Calculated properties

Formula, System, Functional, Remark, Reaction energy ΔE for taking up the ligand [eV]
"a-Al2O3 surface, F surface density 7.2 nm⁻²", "reaction Al* + F* + Zn(C2H5)2(g) → Al(C2H5)* + ZnF(C2H5)(g) at a top Al atom (originally bonded to 2 O and 2 F), periodic surface cell, 1.11 nm² in area", RPBE//r²SCAN+rVV10, "not checked against measurements; one patch of a glass that a learned potential made; the surface is metastable, as it has a lower form", 0.78
α-AlF3(11-20), "reaction Al(CH3)2* + F* + Al(CH3)3(g) → Al(CH3)3* + AlF(CH3)2(g) at a top Al atom (originally bonded to 5 F), periodic surface cell, 1.39 nm² in area", HSE06-D3(BJ)//r²SCAN+rVV10, not checked against measurements; a state may be metastable; includes a rearrangement of the surface, 0.43
"chlorinated monoclinic HfO2(-111), with 9.2 Cl per nm²", "reaction Hf* + THF(g) → Hf(THF)* at a top Hf atom (originally bonded to 4 O and 3 Cl), 1.31 nm² cell", ωB97M-V//r²SCAN+rVV10, not checked against measurements; includes the strain of a crowded layer; may include a rearrangement of the surface, -1.36